Computed values

Crystal & Theory & Minimum adsorbate–surface C–Mo distance [angstrom] & Minimum adsorbate–surface O–Mo distance [angstrom] & d_max(C-C) within the adsorbate [angstrom] & Length of the longest C-O bond within the adsorbed species [angstrom] \\
\hline
CH₂C(O)CHC(C)O on Mo(321) & rev-vdW-DF2 & 2.08 & 1.99 & 1.46 & 1.39 \\